Simulation summary

DD-PBE0 on HSE06 geometries gives a defect pair of a Ca-on-Ga substitution and a Zn-on-Ga substitution in monoclinic Ga2O3 (charge -1, spin 1/2, on the Ga site with 4 O at a mean 1.84 Å and the Ga site with 6 O at a mean 2.00 Å, about C1 symmetry, nucleus: Ga with 4 O at 1.83 to 1.87 Å, 3.38 Å from the atom with the most spin) (remark: the isotropic part lacks core polarization) an isotropic ⁶⁹Ga hyperfine coupling a of -15.7 MHz and an axial ⁶⁹Ga hyperfine coupling b (A∥ = a + 2b) of 0.40 MHz.
r²SCAN gives (111) cleavage through a layer of interstitial B in Al (Fm-3m, No. 225) (3.63 B per nm² or 1 per 4 primitive cells of the plane, neutral cell, cut between atomic planes 2.30 Å apart, with B in the crystal before cleaving) (remark: estimated from the stress that remains) an expansion normal to the sheet of 0.32 Å.
r²SCAN predicts that V interstitial at the 90° Shockley partial dislocation in Si (Fd-3m, No. 227) (Burgers vector 1/6⟨112⟩, line along ⟨110⟩, glide plane (111), core structure: glide set, with the double-period reconstruction, one defect per 15.4 Å of line) (remark: not checked against measurements) has a transition level above the bulk valence band (+1/0, at the core) of 0.55 eV, a transition level above the bulk valence band (+2/+1, in the bulk) of 0.21 eV and a transition level above the bulk valence band (+1/0, in the bulk) of 0.57 eV.
harmonic transition-state theory on r2SCAN+rVV10//rev-vdW-DF2 predicts that the reaction NH2* + O* → NH* + OH* on Sc/Si-terminated ScSi(010) (axes c < a < b) (remark: the same calculation in rev-vdW-DF2 missed its lab check on barriers) has a log10 of the forward rate constant in s⁻¹ (200 °C, per site at unit coverages) of 1.4, a log10 of the forward rate constant in s⁻¹ (300 °C, per site at unit coverages) of 3.4, a log10 of the forward rate constant in s⁻¹ (400 °C, per site at unit coverages) of 4.8 and a log10 of the backward rate constant in s⁻¹ (300 °C, per site at unit coverages) of 9.4.
r2SCAN+rVV10 gives the reaction O-H* + SiH2Cl2 → O-SiH2Cl* + HCl (first ligand exchange) on anatase TiO2(001) with a terminal hydroxyl coverage of 4.7 OH/nm² (1.28 nm² cell) (remark: other bonds change too) a length of the new Si-O bond in the product of 1.66 Å.
PBEsol on HSE06 geometries predicts that a defect pair of a Lu-on-Hf substitution and a Ti-on-Hf substitution in monoclinic HfO2 (charge +2, spin 3/2, about C1 symmetry, nucleus: Ti with 7 O at 1.83 to 2.21 Å, part of the defect, 2.12 Å from the atom with the most spin) has a net spin on the atom (in its Voronoi cell) of -0.045 electrons.
RPBE//rev-vdW-DF2 gives the elementary step CCCHCC* → CCHCC* + C* on the Al/Cu-terminated (101) surface of θ-CuAl2 (remark: not checked against measurements; the surface itself rearranges) a reaction energy (each species adsorbed separately) of 0.96 eV.
HSE06 gives interstitial Ni in corundum (Al2O3) (charge +1, spin 1/2, about Ci symmetry, nucleus: O with 4 Al at 1.88 to 2.05 Å and 1 Ni at 2.01 Å, 2.01 Å from the atom with the most spin, mean of 4 alike) an isotropic ¹⁷O hyperfine coupling a of -29.3 MHz, an axial ¹⁷O hyperfine coupling b (A∥ = a + 2b) of -6.34 MHz, a quadrupole coupling eQVzz/h of ¹⁷O of 1.83 MHz, a field-gradient asymmetry η of 0.16, a net spin on the atom (in its Voronoi cell) of 0.028 electrons and a net s spin on the atom (in its PAW sphere) of 0.003 electrons.